DFT results

According to PBEsol+DMFT, Ca2MgRh2 [C2/m] has a largest lasting moment of a d shell in the paramagnet of 0.048 μB, a largest instantaneous moment of a d shell of 0.940 μB and a mass enhancement of the quasiparticles of 1.075.